Calculated properties

cubic titanium carbide (Fm$\bar{3}$m), diffusion of interstitial Rh
functional: r²SCAN
Bader charge of Rh (in the lowest state): -0.60 e
magnetic moment of Rh (in the lowest state): 0 μB
relaxation volume (in the lowest state): 20.1 Å³
shortest Rh-C distance (in the lowest state): 2.04 Å
shortest Rh-Ti distance (in the lowest state): 2.28 Å

hexagonal niobium disilicide (P6$_2$22), diffusion of interstitial Rh
functional: r²SCAN
Bader charge of Rh (in the lowest state): -2.44 e
magnetic moment of Rh (in the lowest state): 0 μB
relaxation volume (in the lowest state): 20.8 Å³
shortest Rh-Si distance (in the lowest state): 2.20 Å
shortest Rh-Nb distance (in the lowest state): 2.74 Å

an extra Rh atom in amorphous MgAl2O4, charge -1, mean over cells' lowest sites
functional: r²SCAN
remark: a learned potential made the glass
Bader charge of Rh: -0.91 e
net spin moment: 0.0 μB

Rh atom dissolved interstitially in amorphous Si$_4$O$_5$N$_2$, net charge +3, mean of per-cell minimum-energy sites
functional: r²SCAN
remark: a learned potential made the glass
Bader charge of Rh: 1.08 e
net spin moment: 1 μB

TiAlN2 (I41/amd), interstitial Rh, an ordered alloy
functional: r²SCAN
Bader charge of Rh: -0.77 e
magnetic moment of Rh: 0 μB
relaxation volume: 26.1 Å³
shortest Rh-N distance: 1.95 Å
shortest Rh-Al distance: 2.15 Å
shortest Rh-Ti distance: 2.36 Å

cubic hafnium carbide (Fm$\bar{3}$m), vacancy-mediated migration of Rh, substitutional on the C site, paired with V_C
functional: r²SCAN
Bader charge of Rh (in the lowest state): -1.58 e
magnetic moment of Rh (in the lowest state): 0 μB
relaxation volume (in the lowest state): 15.1 Å³
shortest Rh-Hf distance (in the lowest state): 2.42 Å

orthorhombic zirconium disilicide (Cmcm), diffusion of interstitial Rh, c < a < b setting
functional: r²SCAN
Bader charge of Rh (at the transition state): -1.37 e
magnetic moment of Rh (at the transition state): 0 μB
relaxation volume (at the transition state): 16.4 Å³
shortest Rh-Si distance (at the transition state): 2.27 Å
shortest Rh-Zr distance (at the transition state): 2.80 Å

adsorbate-free Rh(111), surface Rh atom (bonded to 9 Rh, and to C of the adsorbate; 0.2 Å above the adsorbate-free surface's top heavy atom; one of 3 alike) beside intact adsorbed Co(CO)3(NO), θ = 1.01 nm⁻²
functional: r2SCAN on r2SCAN+rVV10 geometries
remark: at best metastable, as a reacted form is lower
Bader charge of Rh (ground state): 0.02 e
Bader charge of Rh (with the core hole, counting its charge): -0.10 e